Simulation summary

When the (110) surface of Ba2CaFeO6 (space group Fm-3m) (11.5 Å film) is calculated with BEEF-vdW, the calculated E_gap is 0.00 eV. We ran r2SCAN meta-GGA on the BaAu₅ (101̄0) surface (space group P6/mmm) (8.0 Å thick film) and found that its work function Φ is 4.38 eV. When BeZnSi2As4 (space group I-4) is calculated with PET-MAD-S 1.6 (machine-learned potential), the mean atomic volume is 20.2 Å^3/atom. We ran HSE06 hybrid DFT on NaPdTl₂F₆ (space group I4/mmm) and found that its density of states within about 0.4 eV of the Fermi energy is 0.269 states/eV per atom. When ordered CsK₀.₅Rb₀.₅Te₃ (space group Cm) is calculated with MS2, the electron effective mass is 0.42 m_e. When In(S) (site 3 of 3) in HfS₃ (space group P2₁/m) (1 of 24 replaced) is calculated with DFT-LDA (remark: doubtful), the net spin magnetic moment per cell is 0.306 μ_B and the largest atomic spin magnetic moment is 0.052 μ_B. When the (001) surface of Ca2ScO3 (space group Immm) (9.9 Å film) is calculated with DFT (PBEsol), the calculated E_gap is 0.00 eV. We ran PET-MAD-S 1.6 (machine-learned potential) on Ag3InSn2 (space group Cmcm) and found that its lowest optical phonon frequency at Γ (imaginary shown as negative) is 30.65 cm⁻¹. When MgSc₂Pd₃ (space group P4/mmm) is calculated with r2SCAN+rVV10, the mean atomic volume is 17.0 Å^3/atom. We ran HSE06 hybrid DFT on Al substituting for Ge (site 2 of 2) in Ge2ZrTiO6 (space group R3m) (1 in 6) and found that its substitution energy is -0.99 eV. When CdSnAsSb (space group Cc) is calculated with HSE06 hybrid DFT (remark: doubtful: it includes the strain energy of another functional's geometry), the formation energy is -0.14 eV per atom. We ran HSE06 hybrid DFT on the (001) surface of Sr4IrPd (space group C2/c) (9.6 Å film) and found that its calculated E_gap is 0.00 eV. When Pd₂Cu₂Ag₃ (space group Cm) is calculated with EAM (force field), the transverse sound velocity v_t of the polycrystalline aggregate is 1.879 km/s and the elastic Debye temperature θ_D is 255.8 K. We ran HSE06 hybrid DFT on BaIrSO (space group P2₁/m) (remark: doubtful: it includes the strain energy of another functional's geometry) and found that its mixing enthalpy with respect to Cmcm BaIrO₂ and Cmcm BaIrS₂ is 62.86 meV/atom. We ran DFT (PBEsol) on Cs₂CaClI₃ (space group Immm) and found that its lowest optical phonon frequency at Γ (imaginary shown as negative) is 12.75 cm⁻¹. We ran r2SCAN meta-GGA on a (001) film of Sr5Sn2 (about 8 Å thick, with In for the outermost Sn) and found that its work function Φ is 2.92 eV.